crystal, space group, system, theory, result
Mg8La, I4/mmm, "(110) surface, 13.6 Å film", r²SCAN+SOC, electronic DOS in a window of about ±0.2 eV centered on the Fermi energy 0.596 states/eV per atom
PbCd3SSe3, "Pmm2, no. 25", -, PBEsol, theoretical band gap 0.86 eV
BaPdZn2, "R3m, no. 160", -, r²SCAN+SOC, electronic DOS in a window of about ±0.2 eV centered on the Fermi energy 0.555 states/eV per atom; Fermi-surface average of v_F 5.404 10⁵ m/s
MgTaGe, -, "(001) surface slab, ~14 Å thick, indexed on the ordered crystal's axes, outermost Mg replaced by In", HISS, WF 4.53 eV
V2Pt(001), "Fmmm, no. 69", 5.9 Å thick layer, r²SCAN, theoretical band gap 0.00 eV
IrPt(10-11), "R-3m, no. 166", 4.7 Å thick layer, MGGAC, WF 5.50 eV
rocksalt neptunium monotelluride(110), -, 6.5 Å thick layer, PBEsol, WF 3.07 eV
MgPb3Sn2Se6, "P3m1, no. 156", -, BEEF-vdW, shear modulus (VRH average) 25.08 GPa; aggregate Young's modulus Y (VRH) 63.70 GPa; C11 74.05 GPa; C12 29.55 GPa